{"formula": "isolated system of one neutral carbon atom and one neutral barium atom", "case": "spin treatment: unrestricted, state: lowest found", "xc": "scalar-relativistic r²SCAN", "expectation value of S² (1 Å apart)": 0.00, "expectation value of S² (1.1 Å apart)": 0.00, "expectation value of S² (1.2 Å apart)": 0.00, "expectation value of S² (1.3 Å apart)": 0.00, "expectation value of S² (1.4 Å apart)": 0.00, "expectation value of S² (1.5 Å apart)": 0.00}
{"formula": "isolated system of one neutral chromium atom and one neutral nickel atom", "case": "spin treatment: unrestricted, state: lowest found", "xc": "scalar-relativistic r²SCAN", "expectation value of S² (1.2 Å apart)": 6.12, "expectation value of S² (1.3 Å apart)": 6.05, "expectation value of S² (1.4 Å apart)": 6.03, "expectation value of S² (1.5 Å apart)": 6.08, "expectation value of S² (1.6 Å apart)": 6.13, "expectation value of S² (1.8 Å apart)": 6.31}
{"formula": "isolated system of one neutral hydrogen atom and one neutral lutetium atom", "case": "spin treatment: unrestricted, state: lowest found", "xc": "scalar-relativistic r²SCAN", "expectation value of S² (0.07 Å apart)": 2.02, "expectation value of S² (0.1 Å apart)": 2.10, "expectation value of S² (0.125 Å apart)": 2.10, "expectation value of S² (0.15 Å apart)": 2.10, "expectation value of S² (0.2 Å apart)": 2.08, "expectation value of S² (0.25 Å apart)": 2.07}
{"formula": "an isolated pair of neutral Kr and Ag atoms", "case": "lowest electronic state found, spin-unrestricted", "xc": "scalar-relativistic r²SCAN", "expectation value of S² (0.3 Å apart)": 0.75, "expectation value of S² (0.35 Å apart)": 0.75, "expectation value of S² (0.4 Å apart)": 1.76, "expectation value of S² (0.45 Å apart)": 3.75, "expectation value of S² (0.5 Å apart)": 3.76, "expectation value of S² (0.6 Å apart)": 0.76}
{"formula": "isolated system of one neutral lutetium atom and one neutral gold atom", "case": "spin treatment: unrestricted, state: lowest found", "xc": "scalar-relativistic r²SCAN", "expectation value of S² (1 Å apart)": 2.02, "expectation value of S² (1.1 Å apart)": 2.01, "expectation value of S² (1.2 Å apart)": 2.01, "expectation value of S² (1.3 Å apart)": 2.01, "expectation value of S² (1.4 Å apart)": 2.01, "expectation value of S² (1.5 Å apart)": 2.01}
{"formula": "isolated system of one neutral zirconium atom and one neutral niobium atom", "case": "spin treatment: unrestricted, state: lowest found", "xc": "scalar-relativistic r²SCAN", "expectation value of S² (0.3 Å apart)": 0.75, "expectation value of S² (0.35 Å apart)": 1.76, "expectation value of S² (0.4 Å apart)": 0.75, "expectation value of S² (0.45 Å apart)": 0.75, "expectation value of S² (0.5 Å apart)": 0.75, "expectation value of S² (0.6 Å apart)": 0.75}
{"formula": "isolated system of one neutral nickel atom and one neutral bromine atom", "case": "spin treatment: unrestricted, state: lowest found", "xc": "scalar-relativistic r²SCAN", "expectation value of S² (1.2 Å apart)": 0.75, "expectation value of S² (1.3 Å apart)": 0.75, "expectation value of S² (1.4 Å apart)": 0.76, "expectation value of S² (1.5 Å apart)": 0.76, "expectation value of S² (1.6 Å apart)": 0.76, "expectation value of S² (1.8 Å apart)": 0.77}
{"formula": "isolated system of one neutral silver atom and one neutral iodine atom", "case": "spin treatment: unrestricted, state: lowest found", "xc": "scalar-relativistic r²SCAN", "expectation value of S² (1.4 Å apart)": 0.00, "expectation value of S² (1.5 Å apart)": 0.00, "expectation value of S² (1.6 Å apart)": 0.00, "expectation value of S² (1.8 Å apart)": 0.00, "expectation value of S² (2 Å apart)": 0.00, "expectation value of S² (2.2 Å apart)": 0.00}
{"formula": "isolated system of one neutral magnesium atom and one neutral gallium atom", "case": "spin treatment: unrestricted, state: lowest found", "xc": "scalar-relativistic r²SCAN", "expectation value of S² (0.5 Å apart)": 0.76, "expectation value of S² (0.6 Å apart)": 0.76, "expectation value of S² (0.7 Å apart)": 1.19, "expectation value of S² (0.8 Å apart)": 3.75, "expectation value of S² (0.9 Å apart)": 3.75, "expectation value of S² (1 Å apart)": 3.75}
{"formula": "isolated system of one neutral nickel atom and one neutral tellurium atom", "case": "spin treatment: unrestricted, state: lowest found", "xc": "scalar-relativistic r²SCAN", "expectation value of S² (2.2 Å apart)": 2.02}
{"formula": "isolated system of one neutral barium atom and one neutral lutetium atom", "case": "spin treatment: unrestricted, state: lowest found", "xc": "scalar-relativistic r²SCAN", "expectation value of S² (1.5 Å apart)": 8.76, "expectation value of S² (1.6 Å apart)": 3.77, "expectation value of S² (1.8 Å apart)": 3.77, "expectation value of S² (2 Å apart)": 3.77, "expectation value of S² (2.2 Å apart)": 3.78, "expectation value of S² (2.4 Å apart)": 3.81}
{"formula": "isolated system of one neutral lithium atom and one neutral tellurium atom", "case": "spin treatment: unrestricted, state: lowest found", "xc": "scalar-relativistic r²SCAN", "expectation value of S² (0.1 Å apart)": 0.75, "expectation value of S² (0.125 Å apart)": 0.75, "expectation value of S² (0.15 Å apart)": 0.75, "expectation value of S² (0.2 Å apart)": 0.75, "expectation value of S² (0.25 Å apart)": 0.75, "expectation value of S² (0.3 Å apart)": 0.75}
{"formula": "isolated system of one neutral krypton atom and one neutral hafnium atom", "case": "spin treatment: unrestricted, state: lowest found", "xc": "scalar-relativistic r²SCAN", "expectation value of S² (1.4 Å apart)": 1.01, "expectation value of S² (1.5 Å apart)": 1.01, "expectation value of S² (1.6 Å apart)": 1.01, "expectation value of S² (1.8 Å apart)": 2.22, "expectation value of S² (2 Å apart)": 2.22, "expectation value of S² (2.2 Å apart)": 2.23}
{"formula": "isolated system of one neutral silicon atom and one neutral tellurium atom", "case": "spin treatment: unrestricted, state: lowest found", "xc": "scalar-relativistic r²SCAN", "expectation value of S² (2 Å apart)": 0.00}
{"formula": "an isolated pair of neutral Sc and Se atoms", "case": "lowest electronic state found, spin-unrestricted", "xc": "scalar-relativistic r²SCAN", "expectation value of S² (2 Å apart)": 0.75}
{"formula": "isolated system of one neutral magnesium atom and one neutral bromine atom", "case": "spin treatment: unrestricted, state: lowest found", "xc": "scalar-relativistic r²SCAN", "remark": "the basis may hold a barely bound electron too tightly", "expectation value of S² (0.6 Å apart)": 0.75}
{"formula": "isolated system of one neutral rubidium atom and one neutral niobium atom", "case": "spin treatment: unrestricted, state: lowest found", "xc": "scalar-relativistic r²SCAN", "expectation value of S² (2.2 Å apart)": 12, "expectation value of S² (2.4 Å apart)": 12, "expectation value of S² (2.6 Å apart)": 12, "expectation value of S² (2.8 Å apart)": 12}
{"formula": "isolated system of one neutral sulfur atom and one neutral bismuth atom", "case": "spin treatment: unrestricted, state: lowest found", "xc": "scalar-relativistic r²SCAN", "expectation value of S² (2.2 Å apart)": 0.76}
{"formula": "isolated system of one neutral beryllium atom and one neutral magnesium atom", "case": "spin treatment: unrestricted, state: lowest found", "xc": "scalar-relativistic r²SCAN", "expectation value of S² (0.05 Å apart)": 2.01, "expectation value of S² (0.07 Å apart)": 2.01, "expectation value of S² (0.1 Å apart)": 2.01, "expectation value of S² (0.125 Å apart)": 2.02, "expectation value of S² (0.15 Å apart)": 2.02, "expectation value of S² (0.2 Å apart)": 2.02}
{"formula": "isolated system of one neutral krypton atom and one neutral zirconium atom", "case": "spin treatment: unrestricted, state: lowest found", "xc": "scalar-relativistic r²SCAN", "expectation value of S² (0.3 Å apart)": 2.00, "expectation value of S² (0.35 Å apart)": 0.00, "expectation value of S² (0.4 Å apart)": 0.00, "expectation value of S² (0.45 Å apart)": 0.00, "expectation value of S² (0.5 Å apart)": 2.00, "expectation value of S² (0.6 Å apart)": 0.00}
{"formula": "isolated system of one neutral molybdenum atom and one neutral lead atom", "case": "spin treatment: unrestricted, state: lowest found", "xc": "scalar-relativistic r²SCAN", "expectation value of S² (1.5 Å apart)": 2.02, "expectation value of S² (1.6 Å apart)": 6.10, "expectation value of S² (1.8 Å apart)": 6.14, "expectation value of S² (2 Å apart)": 6.26, "expectation value of S² (2.2 Å apart)": 6.52, "expectation value of S² (2.4 Å apart)": 6.88}
{"formula": "isolated system of one neutral sulfur atom and one neutral yttrium atom", "case": "spin treatment: unrestricted, state: lowest found", "xc": "scalar-relativistic r²SCAN", "expectation value of S² (0.2 Å apart)": 0.75, "expectation value of S² (0.25 Å apart)": 0.75, "expectation value of S² (0.3 Å apart)": 0.75, "expectation value of S² (0.35 Å apart)": 0.75, "expectation value of S² (0.4 Å apart)": 0.75, "expectation value of S² (0.45 Å apart)": 0.75}
{"formula": "an isolated pair of neutral Al and Re atoms", "case": "lowest electronic state found, spin-unrestricted", "xc": "scalar-relativistic r²SCAN", "expectation value of S² (0.25 Å apart)": 0.00, "expectation value of S² (0.3 Å apart)": 0.00, "expectation value of S² (0.35 Å apart)": 0.00, "expectation value of S² (0.4 Å apart)": 0.00, "expectation value of S² (0.45 Å apart)": 0.00, "expectation value of S² (0.5 Å apart)": 0.00}
{"formula": "isolated system of one neutral chromium atom and one neutral zinc atom", "case": "spin treatment: unrestricted, state: lowest found", "xc": "scalar-relativistic r²SCAN", "expectation value of S² (0.6 Å apart)": 2.02, "expectation value of S² (0.7 Å apart)": 2.02, "expectation value of S² (0.8 Å apart)": 2.02, "expectation value of S² (0.9 Å apart)": 2.01, "expectation value of S² (1 Å apart)": 2.01, "expectation value of S² (1.1 Å apart)": 2.16}
{"formula": "an isolated pair of neutral Co and Te atoms", "case": "lowest electronic state found, spin-unrestricted", "xc": "scalar-relativistic r²SCAN", "expectation value of S² (0.7 Å apart)": 0.76, "expectation value of S² (0.8 Å apart)": 0.76, "expectation value of S² (0.9 Å apart)": 0.76, "expectation value of S² (1 Å apart)": 0.76, "expectation value of S² (1.1 Å apart)": 0.76, "expectation value of S² (1.2 Å apart)": 3.75}
{"formula": "an isolated pair of neutral Sc and Ni atoms", "case": "lowest electronic state found, spin-unrestricted", "xc": "scalar-relativistic r²SCAN", "expectation value of S² (0.2 Å apart)": 8.77, "expectation value of S² (0.25 Å apart)": 0.75, "expectation value of S² (0.3 Å apart)": 0.76, "expectation value of S² (0.35 Å apart)": 0.76, "expectation value of S² (0.4 Å apart)": 0.75, "expectation value of S² (0.45 Å apart)": 0.77}
{"formula": "neutral Hg atom interacting with a second neutral Hg atom in vacuum", "case": "spin treatment: unrestricted, state: lowest found", "xc": "scalar-relativistic r²SCAN", "expectation value of S² (1 Å apart)": 2.01, "expectation value of S² (1.1 Å apart)": 2.01, "expectation value of S² (1.2 Å apart)": 2.01, "expectation value of S² (1.3 Å apart)": 2.01, "expectation value of S² (1.4 Å apart)": 2.01, "expectation value of S² (1.5 Å apart)": 2.01}
{"formula": "an isolated pair of neutral S and Sr atoms", "case": "lowest electronic state found, spin-unrestricted", "xc": "scalar-relativistic r²SCAN", "expectation value of S² (0.2 Å apart)": 0.00, "expectation value of S² (0.25 Å apart)": 0.00, "expectation value of S² (0.3 Å apart)": 0.00, "expectation value of S² (0.35 Å apart)": 0.00, "expectation value of S² (0.4 Å apart)": 0.00, "expectation value of S² (0.45 Å apart)": 0.00}
{"formula": "an isolated pair of neutral Cs and Ir atoms", "case": "lowest electronic state found, spin-unrestricted", "xc": "scalar-relativistic r²SCAN", "expectation value of S² (0.9 Å apart)": 2.00, "expectation value of S² (1 Å apart)": 0.00, "expectation value of S² (1.1 Å apart)": 0.00, "expectation value of S² (1.2 Å apart)": 0.00, "expectation value of S² (1.3 Å apart)": 0.00, "expectation value of S² (1.4 Å apart)": 0.00}
{"formula": "isolated system of one neutral sulfur atom and one neutral copper atom", "case": "spin treatment: unrestricted, state: lowest found", "xc": "scalar-relativistic r²SCAN", "expectation value of S² (1.1 Å apart)": 0.75, "expectation value of S² (1.2 Å apart)": 0.76, "expectation value of S² (1.3 Å apart)": 0.76, "expectation value of S² (1.4 Å apart)": 0.76, "expectation value of S² (1.5 Å apart)": 0.76, "expectation value of S² (1.6 Å apart)": 0.76}
{"formula": "isolated system of one neutral beryllium atom and one neutral nitrogen atom", "case": "spin treatment: unrestricted, state: lowest found", "xc": "scalar-relativistic r²SCAN", "expectation value of S² (0.05 Å apart)": 0.75, "expectation value of S² (0.07 Å apart)": 0.75, "expectation value of S² (0.1 Å apart)": 0.75, "expectation value of S² (0.125 Å apart)": 0.75, "expectation value of S² (0.15 Å apart)": 0.75, "expectation value of S² (0.2 Å apart)": 0.75}
{"formula": "isolated system of one neutral titanium atom and one neutral ruthenium atom", "case": "spin treatment: unrestricted, state: lowest found", "xc": "scalar-relativistic r²SCAN", "expectation value of S² (1.2 Å apart)": 0.00, "expectation value of S² (1.3 Å apart)": 0.13, "expectation value of S² (1.4 Å apart)": 0.16, "expectation value of S² (1.5 Å apart)": 0.13, "expectation value of S² (1.6 Å apart)": 0.00}